Mo₄GaGeC₂ (P6̄m2, no. 187), Si dopant on a Ge site (SiGe), 1 out of 4 by PBEsol → substitution energy E_sub -0.20 eV
(101̄1) CoPt₂Al₄ surface (R3̄m, no. 166), t_film = 10.7 Å by r2SCAN+rVV10 → work function Φ 4.22 eV
(001) Au₂Al surface (I4₁/amd, no. 141), t_film = 22.8 Å by r2SCAN (remark: doubtful) → E_surf 0.60 J m⁻²
HfLi₂Au₂Hg (Cm, no. 8) by BEEF-vdW → density of states N(E) averaged over approximately EF ± 0.4 eV 0.442 states/eV per atom
PdAu5In2 (Pbam), neutral Au vacancy (site 3 of 3), 32-atom cell by r2SCAN → density of states N(E) averaged over approximately EF ± 0.4 eV 0.333 states/eV per atom
Mg₇TiH₁₆ (Fm3̄m, no. 225), neutral interstitial Mg (Mgᵢ), pure-element reservoirs, 24-atom supercell by r2SCAN → energy of formation 3.34 eV
barium nickel trioxide (BaNiO₃) (P6₃mc, no. 186), Hf dopant on a Ba site (HfBa), 1 out of 6 by PBEsol → lattice constant a 5.540 Å, length of lattice vector c 4.861 Å, average distance from the dopant site to its 18 nearest neighbors 3.002 Å, relative change in mean atomic volume -0.265 %
Zr₂VCoCu₂ (C2/m, no. 12) by PET-OMat-S (machine-learned potential) → transverse wave speed cT in a polycrystalline solid 2.524 km s⁻¹, elastic Debye temperature θD 341.1 K